Calculated properties

compound & space group & system & expt. & theory & formation energy per atom [eV/atom] \\
\hline
HgMoTe & Fmmm & - & - & r2SCAN+rVV10 & -0.16 \\
Fe3CoN & Pm-3m & - & - & PBE & -0.02 \\
Ca2CdAs2 & Cmc21 & - & - & r2SCAN+rVV10 & -1.12 \\
TlCuO2 & Cmcm & - & - & r2SCAN+rVV10 & -0.68 \\
chalcopyrite lithium indium telluride & - & - & - & HSEsol & -0.74 \\
niobium tetrafluoride & Immm & - & - & r2SCAN+rVV10 & -3.18 \\
TlScF4 & Cmcm & - & - & r2SCAN0 & -3.61 \\
Tl2PtBr4 & P4/mmm & - & - & r2SCAN & -0.72 \\
CALYO & I4mm & - & - & r2SCAN & -3.50 \\
Hf3Te2S4 & P-3m1 & - & - & r2SCAN+rVV10 & -1.49 \\
V3TeBr4Cl3 & P1 & - & - & r2SCAN+U+rVV10 & -1.07 \\
La2PdSe4 & Pna21 & - & - & r2SCAN+rVV10 & -1.78 \\
SrPtGe & P213 & - & - & r2SCAN & -1.00 \\
LiLaTe2 & P3m1 & - & - & r2SCAN & -1.59 \\
YZrI6 & R32 & - & - & r2SCAN+rVV10 & -1.35 \\
NiV2S4 & C2/m & no spin & - & r2SCAN & -0.94 \\
Ag2FeGaS4 & I-4 & - & - & r2SCAN+rVV10 & -0.49 \\
TlBiFeO3Cl & P4/nmm & - & - & r2SCAN+U+rVV10 & -1.35 \\
Cs3PaO4 & Pmm2 & - & - & r2SCAN & -2.54 \\
CrPd7C & I4mm & - & - & PBE & 0.07 \\
YbCrTeO6 & P21212 & - & - & r2SCAN+U & -2.13 \\
B2CN2 & R3m & - & - & r2SCAN & -0.95 \\
Ge2(CN2)N2 & Pc & - & - & r2SCAN & 0.01 \\
BaCuScSe3 & P21/m & - & - & HSEsol & -1.74 \\
yttrium chloride & P63/m & - & YCl3 (monoclinic, C2/m): formation enthalpy -1000 kJ/mol, or -2.591 eV/atom (298 K) & vdW-DF-cx & -2.49 \\
RhPd3Pt2Si3 & Amm2 & - & - & PBE & -0.71 \\
K2Al2Sb2O7 & P-3m1 & - & - & PBE & -2.13 \\
CsInO2 & P4/nmm & - & - & r2SCAN+rVV10 & -1.69 \\
TlPrHgTe3 & Pnma & - & - & r2SCAN+rVV10 & -0.88 \\
NiPd & R-3m & - & - & r2SCAN & 0.03 \\
sodium bismuth sulfide & C2/c & ISPIN = 1 & - & PBE & -0.74 \\
ordered TaTe0.5Se1.5 & P3m1 & - & - & r2SCAN+rVV10 & -0.78 \\